Simulation summary

orthorhombic CsO4I [Pnma], (001) surface, 14.4 Å thick layer
functional: hybrid DFT (HSE06)
surface energy: 0.08 J/m²

Zr2CoGa [P21/m], (010) surface, 3.7 Å film
functional: hybrid DFT (HSE06)
remark: doubtful: it includes the strain energy of another functional's geometry
surface energy: 1.78 J/m²

ScPt2In [P4/mmm], (110) surface, 17.0 Å thick layer
functional: DFT-LDA
remark: doubtful: it includes the strain energy of another functional's geometry
surface energy: 1.24 J/m²

Mg4RhAu2Ag [R-3m], (11-20) surface, 9.1 Å thick layer
functional: optPBE-vdW
remark: doubtful: it includes the strain energy of another functional's geometry
surface energy: 1.04 J/m²

In2AsSb [I-42d], (110) surface, 6.7 Å film
functional: hybrid DFT (HSE06)
remark: doubtful: it includes the strain energy of another functional's geometry
surface energy: 0.50 J/m²

Rh2CuAl [Fm-3m], (110) surface, 8.3 Å thick layer
functional: r2SCAN+D3(BJ)
surface energy: 2.55 J/m²

BaGa2Ge2 [P-3m1], (10-11) surface, 6.7 Å thick layer
functional: DFT-LDA
remark: doubtful: it includes the strain energy of another functional's geometry
surface energy: 0.54 J/m²

NaN3 [R-3m], (10-10) surface, 5.3 Å film
functional: LAK
remark: doubtful: it includes the strain energy of another functional's geometry
surface energy: 0.51 J/m²

ordered Ba0.5Ca0.5As [P-6m2], (11-20) surface, 14.2 Å thick layer
functional: hybrid DFT (HSE06)
remark: doubtful: it includes the strain energy of another functional's geometry
surface energy: 0.77 J/m²

Hf2Ta2C3 [C2/m], (001) surface, 5.3 Å thick layer
functional: hybrid DFT (HSE06)
remark: doubtful: it includes the strain energy of another functional's geometry
surface energy: 2.68 J/m²

BaZnSi [P6_3/mmc], (11-20) surface, 6.4 Å thick layer
functional: BEEF-vdW
remark: doubtful: it includes the strain energy of another functional's geometry
surface energy: 0.81 J/m²

Nb4WSi3 [I4/mcm], (101) surface, 6.7 Å film
functional: DFT (PBEsol)
surface energy: 2.58 J/m²

Al2PN [Cm], (010) surface, 10.4 Å thick layer
functional: DFT (PBEsol)
surface energy: 1.07 J/m²

Al2SbBi [I-42d], (110) surface, 8.8 Å thick layer
functional: SevenNet-l3i5 (machine-learned potential)
surface energy: 0.38 J/m²

Ru2NiCuAl4 [I4mm], (100) surface, 4.0 Å thick layer
functional: SevenNet-0 (machine-learned potential)
surface energy: 1.61 J/m²

SrIr4Ga2Ge4 [I-42m], (001) surface, 13.4 Å film
functional: r2SCAN+SOC
remark: doubtful: it includes the strain energy of another functional's geometry
surface energy: 1.73 J/m²